First-principles data

| Formula | System | Functional | Remark | Mean θ_tilt (tail axis to surface normal) [degrees] |
|---|---|---|---|---|
| Al2O3(0001) (α phase, clean surface) | ordered monolayer of the carboxylic acid C13H26O2 (R-COOH → RCOO* + H*, R = dodecyl, H* on a surface anion), 3.41 molecules per square nanometre, with 2 in the computational cell | rev-vdW-DF2 | this kind of calculation missed its lab check; such tilts were far too large | 53 |
| (100) face of bare copper | ordered monolayer of the amine C4H11N (R-NH2 → RNH2*, R = butyl), 4.51 molecules per square nanometre, with 2 in the computational cell | rev-vdW-DF2 | this kind of calculation missed its lab check; such tilts were far too large; not every molecule is bonded to the surface | 35 |
| clean (-111) surface of monoclinic HfO2 | ordered monolayer of the sulfonic acid C12H26O3S (R-SO3H → RSO3* + H*, R = dodecyl, H* on a surface anion), 4.58 molecules per square nanometre, with 2 in the computational cell | rev-vdW-DF2 | this kind of calculation missed its lab check; such tilts were far too large | 38 |
| bare monoclinic WO3(001) | ordered monolayer of the carboxylic acid C7H6O2 (R-COOH → RCOO* + H*, R = phenyl, H* on a surface anion), 3.69 molecules per nm², 2 per cell | rev-vdW-DF2 | this kind of calculation missed its lab check; such tilts were far too large; protons moved, so the layer isn't quite the equation's product | 40.5 |
| unfunctionalized Cu2O(111) | ordered monolayer of the sulfonic acid C8H18O3S (R-SO3H → RSO3* + H*, R = octyl, H* on a surface anion), 4.84 molecules per square nanometre, with 3 in the computational cell | rev-vdW-DF2 | this kind of calculation missed its lab check; such tilts were far too large; a non-stoichiometric surface may be more stable; not every molecule is bonded to the surface; protons moved, so the layer isn't quite the equation's product; includes a rearrangement of the surface | 24.3 |
| hydroxylated (0001) surface of α-quartz SiO2 (geminal silanols, 9.7 OH/nm²) | ordered monolayer of the silanetriol C11H26O4Si (O-H* + R-Si(OH)3 → O-Si(OH)2R* + H2O, R = 11-hydroxyundecyl), 3.25 molecules per square nanometre, with 2 in the computational cell | rev-vdW-DF2 | this kind of calculation missed its lab check; such tilts were far too large; the silanes aren't cross-linked; includes a rearrangement of the surface | 54 |